Simulation summary

r2SCAN gives Mn4Co5Ga (P4/mmm) a shear modulus of 112 GPa and a Young's modulus of 280 GPa.
r2SCAN gives Cu2HgSiSe3S (Cm) a shear modulus of 27 GPa and a Young's modulus of 71 GPa.